DFT results

Compound	Space group	Theory	Mean net Bader charge per Ni atom [e]	Mean net Bader charge per Si atom [e]
dinickel silicide (Ni₂Si)	No. 62	r²SCAN	-0.29	0.57